| Crystal | Symmetry | Theory | Average imaginary part of the interband relative permittivity (800–2500 nm) |
|---|---|---|---|
| GaHfTa2N2 | P63/mmc | r²SCAN | 26 |
| SrInGe | P63/mmc, #194 | r²SCAN | 16 |
| TiFe4P2 | P42/mnm, #136 | r²SCAN | 41 |
| MgCuAu6 | P4/mmm | r²SCAN | 22 |
| Ta2IrSe6 | C2/m, #12 | r2SCAN+rVV10 | 4.2 |
| Fe2Rh3Al | Cmmm | r²SCAN | 24 |
| BaMgGe2 | Pnma, #62 | r²SCAN | 18 |
| LaNi4Sn6 | Fmm2, #42 | r²SCAN | 44 |